{"formula": "Mo8Ni", "sg": "I4/mmm", "case": "on the lattice of V8Ni", "xc": "DFT (LDA)", "calculated Eg [eV]": 0.00}
{"formula": "Cs2PbF6", "sg": "Fm-3m", "case": "on the lattice of Cs2SnF6", "xc": "evGW@r2SCAN", "calculated Eg [eV]": 8.60}
{"formula": "orthorhombic RbH2I", "sg": "Pmmn", "xc": "HSE06+D3(BJ)", "calculated Eg [eV]": 5.47}
{"formula": "triclinic C6H16O14", "sg": "P-1", "xc": "TASK", "calculated Eg [eV]": 7.25}
{"formula": "SrCaS2O8", "sg": "R-3", "case": "+1.6% uniaxial strain along [0001]", "xc": "DFT-HSE06", "calculated Eg [eV]": 8.02}
{"formula": "K2TlNbO4", "sg": "I-42m", "xc": "DFT-PBEsol", "calculated Eg [eV]": 3.71}
{"formula": "hexagonal NiCaSi2", "sg": "P63/mmc", "case": "+2% uniaxial deformation along [0001], cell otherwise fixed", "xc": "DFT-HSE06", "calculated Eg [eV]": 0.00}
{"formula": "Xe", "sg": "Im-3m", "measured": "Xe (solid, Fm-3m): band gap 9.32 eV (4.2 K, exciton absorption series limit)", "xc": "revPBE0", "calculated Eg [eV]": 8.35}